Computed values

Fd-3m Gd2Ti2O7(100) on I41/a HfGeO4(001) by r2SCAN+rVV10 with HSE06 band edges (remark: 4f levels left out) → valence offset (film less substrate) -0.491 eV, conduction offset (film less substrate) -2.24 eV
HgIn (10-14) (R-3m) on Cu₂CdSiS₄ (010) (Pmn2₁) by r2SCAN+rVV10 with HSE06 band edges (remark: this method failed a lab check: a barrier's change between two metals on one substrate) → electron barrier 0.720 eV, hole barrier 1.64 eV
Lu (10-10) (P6₃/mmc) on CaO (100) (Fm-3m) by r2SCAN+rVV10 with HSE06 band edges (remark: this method failed a lab check: a barrier's change between two metals on one substrate) → electron barrier 0.887 eV, hole barrier 4.42 eV
Ru (0001) in contact with scheelite-structured CaWO₄ (001) by r2SCAN+rVV10 with HSE06 band edges → electron barrier 1.41 eV
SnO₂ (101) (P4₂/mnm) covered by CaSnO₃ (0001) (R-3) by r2SCAN+rVV10 → work of separation 0.829 J/m², shortest distance across 2.31 Å, interface dipole -1.90 eV
SrF₂ (111) (Fm-3m) on a SiS₂ (100) (Ibam) substrate by r2SCAN+rVV10 with HSE06 band edges → valence offset (film less substrate) -2.39 eV, conduction offset (film less substrate) 2.80 eV
Pt2Si on Si(111) by r2SCAN with HSE06 band edges → electron barrier 0.687 eV, hole barrier 0.432 eV [lab value: Pt2Si on Si: Schottky barrier for electrons = 0.78 eV]
a-AlO₁.₂₉N₀.₁₄ on top of GaN by DFT-r2SCAN (remark: a learned potential made the glass) → insulator density 2.98 g/cm³, insulator's optical permittivity 2.84
V₃S (110) (I-42m) covered by ZrN (100) (Fm-3m) by r2SCAN+rVV10 → work of separation 3.73 J/m², shortest distance across 2.04 Å, contact potential -1.47 eV
BN (100) (F-43m) covered by Cu₂ZnGeSe₄ (001) (I-42m) by r2SCAN+rVV10 → work of separation 0.654 J/m², shortest distance across 1.99 Å, interface dipole -0.0912 eV
Pnnm RuP2(010) on Pnma GdGaO3(100) by r2SCAN+rVV10 with HSE06 band edges (remark: 4f levels left out) → valence offset (film less substrate) 3.50 eV, conduction offset (film less substrate) -1.28 eV
CaF₂ (110) (Fm-3m) covered by GaN (11-20) (P6₃mc), lattice match 3 by r2SCAN+rVV10 → work of separation 0.769 J/m², shortest distance across 1.89 Å, interface dipole 1.90 eV